Computed values

- magnesium zirconium titanium oxide (Mg2ZrTiO6) in Fm-3m: SevenNet-l3i5 (machine-learned potential) formation energy per atom -2.45 eV atom⁻¹
- VNbC2 in P4/mmm: PET-MAD-S 1.6 (machine-learned potential) formation energy per atom -0.57 eV atom⁻¹
- copper gallium chloride (CuGaCl4) in P2/m: PBE+D3(BJ) formation energy per atom -0.89 eV atom⁻¹
- Sn3Se2Te in Immm: PET-MAD-S 1.6 (machine-learned potential) formation energy per atom -0.36 eV atom⁻¹